Calculated properties

According to rev-vdW-DF2//r2SCAN+rVV10, SiMe3(NHSiMe3) adsorbed on fluorinated monoclinic ZrO2(-111), with 18.0 F per nm² (coverage 0.75 per nm², intact) (remark: not checked against measurements; the surface is metastable, as it has a lower form; a bond of the surface opens) has an adsorption energy (negative if bound) of -0.75 eV. According to DD-PBE0, diffusion of the pair of substitutional As and a vacancy on Si sites along the Σ5 (310)[001] symmetric tilt grain boundary in diamond-cubic Si (charge 0) (remark: not checked against measurements) has a migration energy along [001] of 2.14 eV, a migration energy along [1-30] of 2.14 eV, a migration barrier along the easiest direction, referenced to bulk of 1.03 eV and a migration barrier in the easiest direction minus the bulk's, plus the segregation energy of 0.02 eV. According to r2SCAN + Landauer transport, interstitial O at the asymmetric 40.5° grain boundary (5 -14 3)/(-5 -13 6) (Σ23) in bcc Mo (site ranked 45 of 86 from the most stable by a learned potential, 0.66 solute atoms per nm²) (remark: this method missed its lab check on pure metals' clean boundaries) has a Δγ_GB (specific resistance change from the clean GB) of 0.033 fΩ m², an area-specific resistance of 0.960 fΩ m², a mean reflection coefficient for electrons arriving from the (5 -14 3) grain of 54.3 %, a mean reflection coefficient for electrons arriving from the (-5 -13 6) grain of 53.6 % and a conductance per area from the Landauer formula of 0.5614 ×10¹⁵ S/m². At the RPBE level, Si_Ni at the (111) twin boundary of MnP-type NiSi (one antisite atom per 1.14 nm²) (remark: not checked against measurements) shows a solute binding energy at the most stable site relative to a substitutional site in bulk NiSi, negative if bound of -1.17 eV. According to r2SCAN+rVV10, the reaction Si-C + HF → Si-F + H-C of one molecule with one Si-C bond in CH2-bridged OSG (SiCOH) with CH2 at 25% of the bridging sites (modeled as Si32C16O48H32) (at the bond with the lowest transition state found) (remark: barely checked against measurements; the glass is a bond-switching model; probably about 0.2 eV too low, to judge by coupled cluster on molecules) has an energy barrier relative to the most stable pre-reaction complex at the bond of 1.60 eV. At the B2GP-PLYP-D3(BJ)//ωB97X-D3(BJ) level, the gas-phase dissociation BCl2(NMe2) → BCl2 + NMe2 (remark: not checked against measurements) shows an energy required to break the bond at T = 0 K of 5.34 eV. According to r2SCAN+rVV10 on rescaled PBEsol geometries, the step along [1-210] (that of faces tilted towards (10-10)) on the (10-11) surface of Ru [P6_3/mmc, No. 194] (unreconstructed, terrace ending in a close pair of planes, one layer high, from the vicinal (20-21) surface with terraces 8.5 Å wide, second lowest-energy edge termination in PBEsol, whose least coordinated atom is Ru with 6 neighbours) (remark: run without spin, though a magnetic state lies lower; such dipoles came out smaller than the few measured ones) has a step-induced dipole moment μ per edge repeat (μ > 0 lowers the work function) of 0.304 D. According to r2SCAN-D4//ωB97X-D3(BJ), the gas-phase dissociative ionization e⁻ + POF → PF + O⁺ + 2 e⁻ (remark: not checked against measurements) has an E_th (thermochemical, 0 K) of 20.60 eV. At the r2SCAN+rVV10 level, HfO2:Y,Ta (6.25 and 6.25 cat%, respectively) in the monoclinic P21/c phase (stress-free, one quasi-random Hf28Y2Ta2O64 cell) (remark: not checked against measurements) shows a smallest pseudocubic lattice constant of 5.100 angstrom, an intermediate-length cell edge in the pseudocubic setting of 5.195 angstrom and a longest pseudocubic lattice parameter of 5.266 angstrom. At the DFT-HSE06 level, P21/c ZrO2 with 3.12% of the cations replaced by Ba, charge-balanced by O vacancies at 1.56% site concentration (stress-free, one quasi-random Zr31BaO63 cell) shows a tr(ε^S)/3 (static, relative) of 19.8, an ε_min^S (static, smallest principal value) of 16.8, an intermediate principal static dielectric constant at constant strain of 20.9 and an ε_max^S (static, largest principal value) of 21.7. At the r2SCAN+rVV10 level, a rearranged form of bare C54-TiSi2(001), after adsorbing 23.0 H per nm² (1.57 nm² cell) (remark: a rebuilt layer, which a real surface needn't reach) shows a mean Bader charge before modification of surface Si bonded to 3 H of the added atoms of -0.59 e, a q_Si from Bader analysis, averaged over surface Si with 3 bonded added H, after modification of 1.49 e, a mean length of the intact back bonds to Si, Ti before the modification (surface Si bonded to 3 H of the added atoms) of 2.578 Å and a mean length of the intact back bonds to Si, Ti after the modification (surface Si bonded to 3 H of the added atoms) of 2.702 Å. At the rev-vdW-DF2 level, H2O(ads) → OH(ads) + H(ads) on tetragonal MoSi2(110) (Mo/Si termination) shows a length of the breaking O-H bond in the transition state of 1.47 angstrom, a rigid-slab imaginary frequency at the first-order saddle point, given as a positive number of 1098 cm-1, a q_Bader(ads) at the TS of -0.61 e and a ZPE correction to the forward barrier of -0.18 eV. According to HSE06-D3(BJ)//r2SCAN+rVV10, the reaction NiBr* + Cl* + HBr(g) → NiBr2* + HCl(g) at a top Ni atom (originally bonded to 5 Cl) on NiCl2(10-14) (1.44 nm² cell) (remark: not checked against measurements) has an energy change on ligand uptake of -0.18 eV. According to ωB97X-D3(BJ), the homogeneous gas-phase protolytic reaction between IrCl3 and HI producing IrCl2I and HCl has a reacting Ir-Cl bond length in reactant 1 of 2.18 angstrom, an Ir–Cl Mayer bond order in the first reactant (reacting bond) of 1.14, an atomic charge of Ir in the first reactant from Hirshfeld population analysis of 0.28 e, a second reactant's reacting H–I bond length of 1.61 angstrom and a Mayer bond order of the reacting H-I bond in the second reactant of 0.99. According to a mean-field microkinetic model on r2SCAN+rVV10//rev-vdW-DF2 (worse than guessing on published processes), thermal ALD of CuAl2 on Al-terminated θ-CuAl2(001) from Cu(hfac)(vtms), then Al(CH3)2Cl, then H2 (doses: 10 Pa for 2 s then 100 Pa for 10 s then 100 Pa for 10 s, with 5 s purges, hfac: hexafluoroacetylacetonate, vtms: vinyltrimethylsilane, SiC5H12) (remark: this model missed its lab check; the model has no sink for the precursor's carbon, so any that stays limits growth; saturation is unsure, as dense layers rebuild the surface; no growth of CuAl2, with solid Al2O3 favoured; that may be false, as this functional puts deposition too far uphill) has a net Al loading per cycle at T = 100 °C of 0.00 atoms/nm² and a net Cu loading per cycle at T = 100 °C of 0.00 atoms/nm². At the DFT-r2SCAN level, an O atom (bonded to 3 In and 1 Zn at 2.00 to 2.29 Å) in amorphous In-Ga-Zn oxide (In:Ga:Zn = 4:2:3) (defect-free, quenched sample 1) (remark: such values missed their lab check; a learned potential made the glass) shows a NQCC C_Q for ¹⁷O of -2.05 MHz and an EFG asymmetry parameter η of 0.52. According to rev-vdW-DF2, the reaction (Cp)* → cyclo[CCHCHCHCH]* + H* on N-terminated ε-TaN(10-11) has a length of the breaking C-H bond in the transition state of 1.72 angstrom, a rigid-slab imaginary frequency at the first-order saddle point, given as a positive number of 952 cm-1, a q_Bader(ads) at the TS of -1.23 e and a ZPE correction to the forward barrier of -0.14 eV. At the DFT-r2SCAN level, a Ga atom (neighbours O at 1.79, 1.82, 1.88 and 1.90 Å; nearest metal In at 2.96 Å; 3.01 Å from the defect) at interstitial H (charge +1; as a hydroxyl; nearest metals In at 2.6 Å, Ga at 2.6 Å, In at 3.0 Å, Ga at 3.0 Å and Zn at 3.5 Å) in InGaZnO4 (amorphous, low density, 5.53 g/cm³) (remark: such values missed their lab check; a learned potential made the glass; includes a lasting rearrangement of the glass) shows a NQCC C_Q for Ga-71 of 22.2 MHz and an EFG asymmetry parameter η of 0.51. At the DD-PBE0 on r2SCAN geometries level, Cu interstitial in a-HfO2 (charge 0, mean over cells) (remark: not checked against measurements; a learned potential made the glass; charge or spin leaves the guest in some cells; a lower path may be missing; a saddle is unconfirmed; an electronic state is unsure) shows a ΔE‡ for 10 Å migration from the lowest-energy site of 1.98 eV. According to PBEsol at r2SCAN's lattice, the carbon-titanium pair (CSi–TiSi) in 4H-CSi (4H polytype, charge 0, C1 symmetry, local vibrational mode: the highest of 5 found about its light atoms, mostly of atoms other than the defect's C, in a phonon gap) (remark: its lab check passed, but had no case like this; the defect has a further local mode, which wasn't calculated) has a harm. freq. of 720 cm-1. At the PBEsol ΔSCF on r2SCAN geometries level, the phosphorus-hydrogen pair (P(Ge)–H(i)) in Ge (at the measured lattice, charge 0, atom: P with 3 Ge at 2.38 Å, part of the defect) (remark: such values missed their lab check, which had only other elements; one k-point can split like atoms by about 0.3 eV; less sure, as charge may have moved towards the hole) shows a P 2p core-level binding energy shift relative to substitutional P on the Ge site in charge state +1 of -0.93 eV. At the DFT (LDA) level, layered hexagonal (held flat) GaN with Hf on 6.25% of the cation sites and compensating vacancies on 2.08% of the cation sites (stress-free, one quasi-random Ga44Hf3N48 cell) (remark: not checked against measurements) shows a unit-cell dimension a of 3.299 angstrom and a cell length c of 4.693 angstrom. At the DFT-r2SCAN level, an O atom (bonded to 1 In and 2 Ga; to 1 In and 1 Ga without the defect; 2.62 Å from the defect) at interstitial H (charge -1; as H on metal; nearest metals Ga at 1.6 Å, Ga at 2.5 Å, In at 2.7 Å, Ga at 2.9 Å and Ga at 3.4 Å) in amorphous phase of In-Ga-Zn-O with 1:4:1 cation stoichiometry (remark: such values missed their lab check; a learned potential made the glass; usually not the lowest form at this charge) shows a NQCC C_Q for ¹⁷O of 4.31 MHz and an EFG asymmetry parameter η of 0.17. According to r2SCAN+rVV10//rev-vdW-DF2, CHNH adsorbed on Si-terminated IrSi(011) (axes b < a < c) (remark: the same calculation in rev-vdW-DF2 missed its lab check) has a formation energy relative to CH4(g), NH3(g) and H2(g) of 0.89 eV.